When AlBN2(11-20) surface (#160) (8.5 Å slab) is calculated with rev-vdW-DF2, the calculated E_gap is 2.5 eV. We ran HSE06@PBE on In4Ga2Se5S (#8) and found that its calculated direct band gap is 1.132 eV.